Formula; Space group; Functional; Remark; Result
film of face-centered cubic Au(111) on hexagonal La(0001); -; r2SCAN+rVV10; -; "separation work 2.98 J/m2; shortest distance across the interface 2.96 Å; work function of Au minus that of La 1.88 eV"
cubic ZnSe(110) on a ReO3-type ScF₃(110) substrate; -; r2SCAN+rVV10 with HSE06 band edges; -; "Ev(ZnSe) - Ev(ScF₃) 5.08 eV; Ec(ZnSe) - Ec(ScF₃) -1.37 eV"
film of orthorhombic Ni₂Si(100) on trigonal Te(101̄0); -; r2SCAN+rVV10; -; "shortest distance across the interface 2.46 Å; interface dipole Δ -0.00129 eV"
film of tetragonal Cu₂ZnSnSe₄(100) on cubic Ba₂MgWO₆(100); -; r2SCAN+rVV10; -; "separation work 0.588 J/m2; shortest distance across the interface 1.86 Å; interface dipole Δ 2.36 eV"
Fm-3m CaTe(100) on P42/nmc ZrO2(001); -; r2SCAN+rVV10; -; "separation work 0.626 J/m2; shortest distance across the interface 2.31 Å; interface dipole Δ -0.295 eV"
2D heterostructure BiOCl/antimonene; -; HSE06 with r2SCAN's spin-orbit shift; -; "calculated energy gap of antimonene 1.47 eV; calculated energy gap of BiOCl 3.51 eV"
I4/mcm W2B(211) on Fm-3m TiN(100); -; r2SCAN+rVV10; -; "separation work 2.62 J/m2; shortest distance across the interface 1.52 Å; work function of W₂B minus that of TiN 1.99 eV"
film of hexagonal V₂AlC(0001) on orthorhombic GeSe(100); -; r2SCAN+rVV10; -; "shortest distance across the interface 2.42 Å; interface dipole Δ 1.27 eV"
tetragonal ZrCu₂Al₅ intermetallic; I4/mmm, #139; r²SCAN; -; magnetization M 0.00 Bohr magnetons per atom
monoclinic Cu₂GeSe₃(010) on a tetragonal InGaP₂(100) [zincblende (110)] substrate; -; r2SCAN+rVV10 with HSE06 band edges; -; "Ev(Cu₂GeSe₃) - Ev(InGaP₂) 0.648 eV; Ec(Cu₂GeSe₃) - Ec(InGaP₂) -0.650 eV"
film of face-centered cubic Ac(111) on cubic Fe(110), fit 4; -; r2SCAN+rVV10; -; "separation work 2.94 J/m2; shortest distance across the interface 2.75 Å; work function of Ac minus that of Fe -1.83 eV"
tetragonal BaCu₂O₂(001) on a cubic SrO(100) substrate; -; r2SCAN+rVV10 with HSE06 band edges; -; "Ev(BaCu₂O₂) - Ev(SrO) 1.61 eV; Ec(BaCu₂O₂) - Ec(SrO) -0.578 eV"
fcc Cu(100)/tetragonal Ga₂AsP(001) [zincblende (100)] Schottky contact; -; r2SCAN+rVV10 with HSE06 band edges; this method failed a lab check: a barrier's change between two metals on one substrate; "Ec − EF at the interface 1.13 eV; EF − Ev at the interface 0.633 eV"
junction between ZnSeTe (31.25% Te) and In₀.₆₂₅Al₀.₃₁₂₅Ga₀.₀₆₂₅P grown on In₀.₆₂₅Ga₀.₃₇₅P(110); -; HSE06 + spin-orbit coupling; this method failed a lab check: barrier for electrons; Ec(In₀.₆₂₅Al₀.₃₁₂₅Ga₀.₀₆₂₅P) - Ec(ZnSe₀.₆₈₇₅Te₀.₃₁₂₅) 0.134 eV
film of hexagonal MoSe₂(0001) on cubic RbF(100); -; r2SCAN+rVV10; -; "separation work 0.245 J/m2; shortest distance across the interface 3.60 Å; interface dipole Δ 0.599 eV"
film of CuAu-type NbIr(110) on tetragonal Sr₂TiO₄(001); -; r2SCAN+rVV10; this method failed a lab check: work of separation; separation work 2.71 J/m2
bilayer LiReO2F4; -; r2SCAN+rVV10; this method failed a lab check: normal stiffness; out-of-plane interlayer stiffness 69.2 GPa/nm
Pnma SrV2O6(100) on P-3m1 SnS2(0001); -; r2SCAN+rVV10 with HSE06 band edges; -; "Ev(SrV₂O₆) - Ev(SnS₂) -2.84 eV; Ec(SrV₂O₆) - Ec(SnS₂) -0.922 eV"
CoAl(110)/LiCl(110) (rock salt structure) interface; -; r2SCAN+rVV10 with HSE06 band edges; -; Ec − EF at the interface 3.60 eV
Fm-3m TaC(100) on Pnma SrSnO3(001); -; r2SCAN+rVV10; this method failed a lab check: work of separation; separation work 2.25 J/m2
junction between SiGe (84.375% Ge) and Ge grown on Si₀.₄₃₇₅Ge₀.₅₆₂₅(110); -; HSE06 + spin-orbit coupling; -; "Ec(Ge) - Ec(Si₀.₁₅₆₂₅Ge₀.₈₄₃₇₅) -0.0577 eV; Ev(Si₀.₁₅₆₂₅Ge₀.₈₄₃₇₅) - Ev(Ge) -0.163 eV; calculated energy gap of Si₀.₁₅₆₂₅Ge₀.₈₄₃₇₅ 0.799 eV; calculated energy gap of Ge 0.578 eV"
Cc Cu2SnS3(010) on F-43m GaP(110); -; r2SCAN+rVV10 with HSE06 band edges; -; "Ev(Cu₂SnS₃) - Ev(GaP) 0.524 eV; Ec(Cu₂SnS₃) - Ec(GaP) -1.09 eV"
junction between Zn₀.₆₂₅Cd₀.₃₇₅S₀.₅₆₂₅Se₀.₄₃₇₅ and Al₀.₃₁₂₅Ga₀.₆₈₇₅As₀.₆₈₇₅P₀.₃₁₂₅ grown on GaAs(110); -; HSE06 + spin-orbit coupling; -; "Ev(Zn₀.₆₂₅Cd₀.₃₇₅S₀.₅₆₂₅Se₀.₄₃₇₅) - Ev(Al₀.₃₁₂₅Ga₀.₆₈₇₅As₀.₆₈₇₅P₀.₃₁₂₅) -0.922 eV; calculated energy gap of Zn₀.₆₂₅Cd₀.₃₇₅S₀.₅₆₂₅Se₀.₄₃₇₅ 2.27 eV; calculated energy gap of Al₀.₃₁₂₅Ga₀.₆₈₇₅As₀.₆₈₇₅P₀.₃₁₂₅ 1.92 eV"
GaN with a P₀.₈Ga₀.₂O₂.₃ overlayer; -; r2SCAN with hybrid band edges; "a learned potential made the glass; this method failed a lab check: barrier for electrons"; electron injection barrier 4.35 eV